| compound | symmetry | functional | result |
|---|---|---|---|
| rhombohedral MgHfO<sub>3</sub> | #161 | DFT (r2SCAN) | magnitude of the Hf quadrupole coupling constant 812 MHz; highest nuclear quadrupole resonance frequency of hafnium 174 MHz; O-site V<sub>zz</sub> -1.58 ×10²¹ V/m²; EFG asymmetry parameter η at the O site 0.13; magnitude of the O quadrupole coupling constant 0.978 MHz; highest nuclear quadrupole resonance frequency of oxygen 0.292 MHz |
| orthorhombic Ca<sub>6</sub>Zn<sub>2</sub>Al | #71 | DFT (r2SCAN) | plasma frequency 2.27 eV; √⟨v_F²⟩ 3.14 ×10⁵ m/s; product of resistivity and mean free path 32.9 ×10⁻¹⁶ Ω m²; lowest free-carrier plasma energy 1.75 eV; Drude plasma energy (maximum over directions) 2.67 eV; product of bulk resistivity and mean free path (ρ<sub>0λ</sub>) along the optimal axis 25.4 ×10⁻¹⁶ Ω m² |
| cubic SrAcB<sub>12</sub> | #225 | DFT (r2SCAN) | lightness in the CIE L*a*b* color space 50; CIELAB a* -8; b* -14; CIE 1976 a,b chroma 16 |
| hexagonal SrCu<sub>2</sub>Al | #194 | DFT (r2SCAN) | luminous transmittance T<sub>lum</sub> for a 10 nm thin film 49 %; spectral width of the hyperbolic regime 0.01 eV; absorptive part ε<sub>2</sub> of the interband dielectric function averaged from 800 to 2500 nm 16 |
| rhombohedral Y<sub>3</sub>FeCo<sub>8</sub> | #166 | DFT (r2SCAN) | on-site magnetic moment m_Fe 2.69 μB |
| tetragonal YbCuSb<sub>2</sub> | #129 | DFT (r2SCAN) | ε<sub>2</sub>^inter(0.5 eV) 64; ε<sub>2</sub>^inter(0.75 eV) 78; ε<sub>2</sub>^inter(1 eV) 34; ε<sub>2</sub>^inter(1.25 eV) 21; ε<sub>2</sub>^inter(1.5 eV) 12; ε<sub>2</sub>^inter(2 eV) 6.1 |
| triclinic SrAg<sub>2</sub>GeSeS<sub>3</sub> | #1 | DFT (r2SCAN) | B<sub>0</sub> 44 GPa |
| VS2 | R-3m | r²SCAN+rVV10 | V–S nearest-neighbor distance 2.36 angstrom |
| tetragonal CaPd<sub>4</sub>Cu<sub>2</sub> | #139 | DFT (r2SCAN) | plasma frequency 4.01 eV; √⟨v_F²⟩ 5.56 ×10⁵ m/s; product of resistivity and mean free path 17.7 ×10⁻¹⁶ Ω m²; lowest free-carrier plasma energy 3.61 eV; Drude plasma energy (maximum over directions) 4.71 eV; product of bulk resistivity and mean free path (ρ<sub>0λ</sub>) along the optimal axis 12.8 ×10⁻¹⁶ Ω m² |
| triclinic CsKSiO<sub>3</sub> | #2 | DFT (r2SCAN) | magnitude of the K quadrupole coupling constant 2.76 MHz; highest nuclear quadrupole resonance frequency of potassium 1.42 MHz; Si-site V<sub>zz</sub> 5.42 ×10²¹ V/m²; EFG asymmetry parameter η at the Si site 0.82 |
| hexagonal GeVS<sub>2</sub> | #194 | DFT (r2SCAN) | unscreened Drude ħω_p 3.95 eV; smallest principal value of unscreened ħω_p 2.10 eV; lowest plasmon energy 8.05 eV; total solar absorptance of an opaque surface 47 %; luminous transmittance T<sub>lum</sub> for a 10 nm thin film 25 %; spectral width of the hyperbolic regime 0.22 eV |
| tetragonal Au<sub>2</sub>Ga<sub>3</sub>Al | #115 | DFT (r2SCAN) | reflectance at a wavelength of 450 nm 65 %; reflectance at a wavelength of 550 nm 52 %; reflectance at a wavelength of 633 nm 54 %; reflectance at a wavelength of 650 nm 58 % |